BaSr<sub>2</sub>Ti<sub>3</sub>O<sub>9</sub> in P-3m1, #164 by rigid-ion Morse (force field) (remark: doubtful: the cell and its end members may not have kept one structure) => mixing energy relative to BaTiO<sub>3</sub> and SrTiO<sub>3</sub> in the Pm-3m structure 3.460 meV per atom
Ba<sub>2</sub>SrTi<sub>3</sub>O<sub>9</sub> in P-3m1, #164 by LDA (remark: doubtful: the cell and its end members may not have kept one structure) => mixing energy relative to BaTiO<sub>3</sub> and SrTiO<sub>3</sub> in the Pm-3m structure 4.800 meV per atom